Computed values

According to PBEsol+DMFT, the point defect Co_Pd in Au3 Pd1 in P6₃/mmc (1/6 substitution) has a largest lasting magnetic moment of any d shell in the paramagnetic regime of 1.810 μB and a largest instantaneous d-shell moment m_inst of 1.903 μB.
According to PBEsol+DMFT, the point defect V_O (q = 0) (site 2 of 3) in nickel diselenite in C2/c (supercell size: 32 atoms) has a largest lasting magnetic moment of any d shell in the paramagnetic regime of 1.890 μB and a largest instantaneous d-shell moment m_inst of 1.923 μB.
At the PBEsol+DMFT level, Zr4MoC4 in I4/m shows a largest lasting magnetic moment of any d shell in the paramagnetic regime of 0.178 μB and a largest instantaneous d-shell moment m_inst of 1.754 μB.
At the PBEsol+DMFT level, the point defect As_Sn in Mo1 Nb6 Sn1 in Pm3̄ (1/4 substitution) shows a largest lasting magnetic moment of any d shell in the paramagnetic regime of 0.090 μB and a largest instantaneous d-shell moment m_inst of 1.788 μB.
At the PBEsol+DMFT level, the point defect Sc_Ge in CuAl2-type iron digermanide (1/16 substitution) shows a largest lasting magnetic moment of any d shell in the paramagnetic regime of 1.135 μB and a largest instantaneous d-shell moment m_inst of 1.983 μB.
According to PBEsol+DMFT, Co1 Fe1 Ni10 in C2/m has a largest lasting magnetic moment of any d shell in the paramagnetic regime of 2.618 μB and a largest instantaneous d-shell moment m_inst of 2.825 μB.
According to PBEsol+DMFT, the point defect Fe_Ru (site 2 of 2) in Mg3 O6 Ru1 in R3̄ (1/4 substitution) has a largest lasting magnetic moment of any d shell in the paramagnetic regime of 2.944 μB and a largest instantaneous d-shell moment m_inst of 3.198 μB.
At the PBEsol+DMFT level, a neutral Sc-on-Ti antisite in ScTiMn4 in F-43m (24-atom cell) shows a largest lasting magnetic moment of any d shell in the paramagnetic regime of 0.776 μB and a largest instantaneous d-shell moment m_inst of 2.210 μB.
At the PBEsol+DMFT level, ScCu6O8 in Fm-3m shows a largest lasting magnetic moment of any d shell in the paramagnetic regime of 0.552 μB and a largest instantaneous d-shell moment m_inst of 0.901 μB.
At the PBEsol+DMFT level, Mn1 Ni3 Se6 in R3̄ shows a largest lasting magnetic moment of any d shell in the paramagnetic regime of 2.498 μB and a largest instantaneous d-shell moment m_inst of 2.950 μB.
According to PBEsol+DMFT, the (101) surface plane of Al3 Mn2 Ni1 in P4/mmm (slab thickness = 8.0 Å) has a largest lasting magnetic moment of any d shell in the paramagnetic regime of 3.652 μB and a largest instantaneous d-shell moment m_inst of 3.764 μB.
According to PBEsol+DMFT, Al3 Mn1 Sc3 Si2 in P31m (remark: not the ground state) has a largest lasting magnetic moment of any d shell in the paramagnetic regime of 1.976 μB and a largest instantaneous d-shell moment m_inst of 2.598 μB.